formula; space group; method; remark; energy of formation [eV/atom]
CsRbK2Se6; Cm; DFT-r2SCAN; doubtful: it includes the strain energy of another functional's geometry; -0.9